r2SCAN meta-GGA predicts that Ta4W3Ru (No. 47) has a computed VBM–CBM gap of 0.00 eV. HSE06 hybrid DFT gives RaRhF6 (R-3m) a computed VBM–CBM gap of 2.23 eV. HSE06 hybrid DFT gives Ce4CBr2Cl3 (No. 12) a computed VBM–CBM gap of 0.00 eV. r2SCAN meta-GGA gives Zr4Co3Si (Pm) a computed VBM–CBM gap of 0.00 eV. HSE06 hybrid DFT gives GeVO(PO4) (P-1) a computed VBM–CBM gap of 2.96 eV. HSE06 hybrid DFT predicts that LaCoGeSi2 (No. 107) has a computed VBM–CBM gap of 0.00 eV. HSE06 hybrid DFT predicts that C8H18Cd2Cl4N2O6 (No. 14) has a computed VBM–CBM gap of 5.75 eV. HSE06 hybrid DFT predicts that BaIn2Sn (No. 11) has a computed VBM–CBM gap of 0.00 eV.